DFT results

ThNI (space group P4/nmm), gap: G0W0, wavelength: 589, thickness: 500 by r²SCAN with independent particles and G0W0's gap → polarization anisotropy of the absorption onset 0.16 eV, α(589 nm) 0.00 per μm, maximum theoretical power conversion efficiency (PCE) of a solar absorber layer 500 nm thick 0.0 %, IPA optical dielectric constant 5.34, reciprocal dispersive power 26.8
MgV2Se3 (space group P63/mcm), gap: HSE06, wavelength: 589, thickness: 500 by r²SCAN+rVV10 with independent particles and HSE06's gap → polarization anisotropy of the absorption onset 0.05 eV, α(589 nm) 0.00 per μm, maximum theoretical power conversion efficiency (PCE) of a solar absorber layer 500 nm thick 3.6 %, IPA optical dielectric constant 6.87, reciprocal dispersive power 12.8
MoAsO4 (space group P21/c), gap: HSE06, wavelength: 490, thickness: 500 by r²SCAN+U with independent particles and HSE06's gap → polarization anisotropy of the absorption onset 0.96 eV, α(490 nm) 2.37 per μm, maximum theoretical power conversion efficiency (PCE) of a solar absorber layer 500 nm thick 13.7 %, IPA optical dielectric constant 4.88
MgZnScAlS₅ (space group P3m1), gap: HSE06, wavelength: 589, thickness: 500 by r²SCAN with independent particles and HSE06's gap → polarization anisotropy of the absorption onset 0.04 eV, α(589 nm) 0.13 per μm, maximum theoretical power conversion efficiency (PCE) of a solar absorber layer 500 nm thick 6.6 %, IPA optical dielectric constant 5.52